rhombohedral In3ClF2 in R3, carriers: holes / HSE06 / HSE06 hole effective mass along the lightest direction: 0.75 m_e / mh* in the heaviest direction (HSE06): 1.05 m_e / valence-band DOS effective mass md* from HSE06: 1.20 m_e / assured DOS mass md* for holes from HSE06: 1.20 m_e / Nv*K* for holes (HSE06): 1.5 / assured HSE06 complexity factor for holes: 1.5